Simulation summary

When niobium carbide (space group No. 225) (using the HfC cell parameters) is calculated with DFT-PBE, the density of states within about 0.2 eV of the Fermi level is 0.402 states/eV per atom, the mean Fermi velocity is 7.568 10⁵ m/s, the shear modulus (Hill average) is 157.5 GPa, the Young's modulus (Hill average) is 373.4 GPa, the elastic constant C11 is 422.6 GPa and the elastic constant C12 is 85.13 GPa. In experiments on unstrained NbC (B1, Fm-3m), the shear modulus is 188 GPa (300 K). In experiments on unstrained NbC (Fm-3m), the Young's modulus is 580 GPa. In experiments on unstrained NbC (rock salt, Fm-3m), the C11 is 620 GPa (single crystal) and the C12 is 200 GPa (single crystal).

We ran DFT-PBEsol on SmNi₂Si₃ (space group No. 191) and found that its density of states within about 0.2 eV of the Fermi level is 1.605 states/eV per atom, its spin polarisation near the Fermi level is 78.05 % and its largest spin moment on one atom is 5.336 μB.

When Ta₃V (space group No. 65) (using the Ta₃Nb cell parameters) is calculated with DFT-PBEsol, the density of states within about 0.2 eV of the Fermi level is 1.558 states/eV per atom and the mean Fermi velocity is 3.629 10⁵ m/s.

When TaMo₃C₄ (space group No. 221) is calculated with DFT (LDA) (remark: doubtful), the density of states within about 0.2 eV of the Fermi level is 0.559 states/eV per atom.

When MgAl (space group No. 123) is calculated with DFT-r2SCAN, the density of states within about 0.2 eV of the Fermi level is 0.378 states/eV per atom, the mean Fermi velocity is 12.07 10⁵ m/s, the shear modulus (Hill average) is 37.41 GPa, the Young's modulus (Hill average) is 93.13 GPa, the elastic constant C11 is 112.0 GPa and the elastic constant C12 is 26.58 GPa.

We ran DFT-PBEsol on Ag₂Mg₂CO (space group No. 160) ((0001)-plane biaxial strain: -0.8%) and found that its density of states within about 0.2 eV of the Fermi level is 0.263 states/eV per atom, its energy relative to the unstrained cell is 0.708 meV/atom and its mean in-plane stress, positive in tension is -0.975 GPa.

We ran PW91 on BiTiO₃ (space group No. 221) and found that its density of states within about 0.2 eV of the Fermi level is 0.461 states/eV per atom.

We ran DFT-PBE on HgPbO₃ (space group No. 155) (remark: doubtful) and found that its density of states within about 0.2 eV of the Fermi level is 0.145 states/eV per atom.

We ran LDA (VWN) on Pr (space group Fm-3m) and found that its density of states within about 0.2 eV of the Fermi level is 6.361 states/eV per atom, its mean Fermi velocity is 1.388 10⁵ m/s, its spin polarisation near the Fermi level is 70.12 % and its largest spin moment on one atom is 1.614 μB. In experiments on Pr (α-dcph, P63/mmc), the ordered moment is 0.36 μB (for Pr).

We ran DFT-r2SCAN on W₂Ta₃ (space group No. 69) (uniaxial strain ∥ [100]: -1%) and found that its density of states within about 0.2 eV of the Fermi level is 0.830 states/eV per atom, its energy relative to the unstrained cell is 1.309 meV/atom and its uniaxial stress, positive in tension is -2.615 GPa.

We ran DFT-PBE on ordered AgAsS₁.₅Te₁.₅ (space group No. 8) and found that its density of states within about 0.2 eV of the Fermi level is 0.357 states/eV per atom.

We ran DFT-r2SCAN on CdMnO₂ (space group No. 166) (under 10 GPa pressure) (remark: doubtful) and found that its density of states within about 0.2 eV of the Fermi level is 0.070 states/eV per atom and its spin polarisation near the Fermi level is 87.48 %.

We ran DFT-PBE on Ta₂NbMoC₄ (space group No. 160) (using the Hf₂NbMoC₄ cell parameters) and found that its density of states within about 0.2 eV of the Fermi level is 0.409 states/eV per atom.

We ran DFT-PBE on cobalt trifluoride (space group No. 167) (remark: doubtful) and found that its density of states within about 0.2 eV of the Fermi level is 0.857 states/eV per atom.

When rock-salt CdTe (space group Fm-3m) (-0.75% uniaxial strain along [110]) is calculated with revTPSS, the density of states within about 0.2 eV of the Fermi level is 0.390 states/eV per atom and the mean Fermi velocity is 5.311 10⁵ m/s.

We ran rSCAN on AuNiIn₈ (space group No. 21) (remark: doubtful: the k-mesh, or the interpolation on it, may be too coarse) and found that its density of states within about 0.2 eV of the Fermi level is 0.443 states/eV per atom.

When PbSi₄C₃Ge₂ (space group No. 156) is calculated with vdW-DF-cx, the density of states within about 0.2 eV of the Fermi level is 0.149 states/eV per atom.

When GeGa₂Te₄ (space group No. 119) is calculated with DFT-PBE, the density of states within about 0.2 eV of the Fermi level is 0.570 states/eV per atom.

When C15 Laves phase TaV₂ is calculated with DFT (LDA), the density of states within about 0.2 eV of the Fermi level is 1.384 states/eV per atom.

When Ni₂PtPd (space group No. 12) is calculated with DFT-PBEsol, the density of states within about 0.2 eV of the Fermi level is 1.500 states/eV per atom, the mean Fermi velocity is 2.577 10⁵ m/s, the spin polarisation near the Fermi level is -67.97 % and the largest spin moment on one atom is 0.780 μB.

When ordered Sn₀.₅Ge₀.₅ (space group No. 216) is calculated with DFT-PBE (remark: doubtful), the density of states within about 0.2 eV of the Fermi level is 0.050 states/eV per atom.

We ran DFT-PBE on a sheet of NbMoO4 (+1.2% biaxial strain in its plane) and found that its density of states within about 0.2 eV of the Fermi level is 0.324 states/eV per atom, its energy relative to the unstrained cell is 6.326 meV/atom and its mean in-plane stress, positive in tension is 3.366 N/m.

When C15 ZrV2 (space group Fd-3m) is calculated with DFT-PBE, the density of states within about 0.2 eV of the Fermi level is 2.067 states/eV per atom.

We ran DFT-PBE on ordered Ta₀.₅Nb₀.₅C (space group No. 187) ((101̄0)-plane biaxial strain: +1.2%) and found that its density of states within about 0.2 eV of the Fermi level is 0.217 states/eV per atom, its energy relative to the unstrained cell is 6.157 meV/atom and its mean in-plane stress, positive in tension is 7.604 GPa.